- BaOsBiO$_6$ (space group P312): DFT (r2SCAN) a-axis length 5.610 Å, lattice parameter c 5.551 Å
- MgFeCr$_3$AlO$_8$ (space group R3m), O-site F (next to 3 Cr and 1 Fe), site fraction 1/16: DFT (r2SCAN) (remark: not the ground state) total spin moment m$_s$ of the cell 25.08 μB
- Al$_6$Ge$_5$ (space group R$\bar{3}$c), Al-site Cr, site fraction 1/24: DFT (r2SCAN) ΔE$_{sub}$ 1.0 eV
- φ-AgIn$_2$ (space group I4/mcm), (100) surface, 6.8 Å thick film: hybrid DFT (HSE06) (remark: doubtful: it includes the strain energy of another functional's geometry) γ$_{surf}$ 0.6 J/m2
- H$_2$FePO$_5$ (space group C2/c), O-site N (next to 2 H), 5% N substitution: r²SCAN+rVV10 (remark: not the ground state; doubtful: the cell isn't fully relaxed) total spin moment m$_s$ of the cell 19 μB, maximum spin magnetic moment on a single atom 4.071 μB
- NiSn$_3$ (space group P6$_3$/m), (0001) surface, 5.9 Å thick film: DFT (r2SCAN) γ$_{surf}$ 0.4 J/m2
- Ni$_6$In$_2$SnSb (space group P2), In-site Al (site 2 of 2), site fraction 1/6: HSE12 density of states within about 0.4 eV of the Fermi energy 0.340 states/eV per atom
- AgZn$_4$ (space group C2/m): r²SCAN+SOC density of states within about 0.2 eV of the Fermi energy 0.244 states/eV per atom
- RaSr$_3$S$_4$ (space group Cmmm), neutral native Sr interstitial, pure-element reservoirs, 32-atom supercell: hybrid DFT (HSE06) (remark: doubtful: it includes the strain energy of another functional's geometry) formation enthalpy 4.5 eV
- In$_7$GaAs$_5$Sb$_3$ (space group R3m), neutral Sb vacancy (site 1 of 3), supercell of 48 atoms: DFT (r2SCAN) (remark: doubtful) total spin moment m$_s$ of the cell 0.333 μB, maximum spin magnetic moment on a single atom 0.042 μB
- MnFe$_3$PtNi$_3$ (space group P4mm), (110) surface, 7.3 Å thick film: DFT (r2SCAN) vacuum work function 4.6 eV
- Ti$_3$TaC (space group C2/m), neutral Ta vacancy, pure-element reservoirs, 30-atom supercell: SevenNet-0 (machine-learned potential) formation enthalpy 2.0 eV
- D022 VPt$_3$, Pt-site As (site 2 of 2), site fraction 1/24: DFT (r2SCAN) ΔE$_{sub}$ 0.8 eV
- Ti$_3$ZnC$_2$ MAX phase, neutral Ti vacancy (6-fold site), pure-element reservoirs, 48-atom supercell: hybrid DFT (HSE06) (remark: doubtful: it includes the strain energy of another functional's geometry) formation enthalpy 8.2 eV
- HgZn$_2$CdS$_4$ (space group Pm): PET-MAD-S 1.6+D3(BJ) (machine-learned potential) bulk modulus B$_0$ 66 GPa
- TlPO4 (space group Cmcm), Sn substituting for Tl, 1 in 6: r²SCAN+D3(BJ)-ATM+SOC (remark: doubtful: it includes the strain energy of another functional's geometry) ΔE$_{sub}$ -2.1 eV